{"compound": "a free-standing (101) film of 6 cation layers cut from anatase (I41/amd) TiO2", "system": "2×1 cell, bare, doped with 2 Sc for Ti and 1 O vacancy per 39 Å² cell, dopants in the second cation layer", "method": "one-shot HSE06 on r2SCAN+rVV10 orbitals and geometries", "remark": "the same calculation in r2SCAN+rVV10 missed its lab check", "dopant segregation energy referenced to the mid-film site, negative when segregation is favored [eV per Sc]": 0.148}